Computed values

Cs₄Br₂IClF₄ (space group Amm2) by r²SCAN+SOC => ΔEf -2.03 eV/atom
B₅P₃AsSb (space group R3m) by DFT (LDA) (remark: doubtful: it includes the strain energy of another functional's geometry) => ΔEf -0.11 eV/atom
LaZn2Ga3 (space group P6/mmm) by BLYP => ΔEf -0.25 eV/atom
InGa4P2Bi3 (space group I-4m2) by DFT (LDA) (remark: doubtful: it includes the strain energy of another functional's geometry) => ΔEf -0.02 eV/atom